{"compound": "ligand redistribution IrH₃F₃(g) + AlH₃(g) → IrH₄F₂(g) + AlH₂F(g)", "method": "ωB97M-V//ωB97X-D3(BJ)", "remark": "not checked against measurements; a species has a lower, rearranged form; strong spin-orbit coupling is left out; a species is a high-lying quartet, not what would really form", "reaction enthalpy at 298 K [kJ/mol]": -201.3, "Gibbs energy of reaction at 100 °C and 1 bar [kJ/mol]": -209.3, "Gibbs energy of reaction at 200 °C and 1 bar [kJ/mol]": -211.5, "Gibbs energy of reaction at 300 °C and 1 bar [kJ/mol]": -213.6, "Gibbs energy of reaction at 400 °C and 1 bar [kJ/mol]": -215.8}